Simulation summary

ScFe4As2 [P42/mnm], (001) surface, 9.3 Å film | HSE06 (remark: doubtful) | vacuum work function 4.14 eV
Li3CeSb2(10-10) surface [P-3m1], 15.7-Å-thick slab | PBEsol | vacuum work function 3.52 eV
Zr3Fe2Ir(110) surface [P4/mmm], 9.0-Å-thick slab | SOGGA | vacuum work function 4.00 eV
CaTiIr2Ge(100) surface [I-4m2], 6.0-Å-thick slab | LDA | vacuum work function 4.06 eV
W2TiVO8 [Imm2], (010) surface, 10.1 Å film | r2SCAN (remark: doubtful) | vacuum work function 4.71 eV
ZrTiPt2Si2 [R3m], (11-20) surface, 4.2 Å film | r2SCAN | vacuum work function 3.73 eV
WPd4(001) surface [I4/m], 9.6-Å-thick slab | LDA | vacuum work function 5.30 eV
ScRu2Ga2 [P4/mbm], (100) surface, 14.1 Å film | r2SCAN+SOC | vacuum work function 4.48 eV
V7Ru(100) surface [I4/mmm], 4.2-Å-thick slab | vdW-DF2 | vacuum work function 4.79 eV
Sc5HfN4, (100)-oriented film, film thickness ~13 Å, plane indexed on the ordered lattice, Al replacing the outermost Sc atoms | PBEsol | vacuum work function 3.69 eV
Nb2VWC3(11-20) surface [R3m], 4.6-Å-thick slab | optB88-vdW | vacuum work function 4.15 eV
Ru4CuAl5, (110) film, about 9 Å thick ({310} on the underlying cubic axes), with Ir for the outermost Ru | LDA | vacuum work function 4.73 eV
Sc3Ru2Au(110) surface [P4/mmm], 9.2-Å-thick slab | MGGAC | vacuum work function 4.13 eV
CoCuAl2(110) surface [Fm-3m], 8.2-Å-thick slab | LDA | vacuum work function 4.87 eV
PtAu3(100) surface [I4/mmm], 8.2-Å-thick slab | PBEsol | vacuum work function 5.41 eV
TiCoNi2Al2(010) surface [Cmmm], 6.2-Å-thick slab | PBEsol | vacuum work function 5.01 eV
GeAsSe, Te_{As} center in a sheet, substituted fraction x = 1/12 | HSE06 | vacuum work function 4.09 eV
Fe5Al4Si(101) surface [P4/mmm], 5.5-Å-thick slab | r2SCAN | vacuum work function 4.00 eV
TaNbMoCr(110) surface [F-43m], 4.4-Å-thick slab | r2SCAN | vacuum work function 4.49 eV
NbAu2 [I4/mmm], (001) surface, 6.0 Å film | rVV10+SOC | vacuum work function 4.76 eV
Ta4Rh5In [P4/mmm], (110) surface, 4.1 Å film | WC | vacuum work function 4.09 eV
TiNb [P4/nmm], (001) surface, 19.3 Å film | PBEsol | vacuum work function 3.42 eV
Cu2Zn3(100) surface [Fdd2], 8.7-Å-thick slab | PBEsol | vacuum work function 4.66 eV
Li3SmBi2 [P-3m1], (10-10) surface, 4.1 Å film | LDA+U | vacuum work function 3.43 eV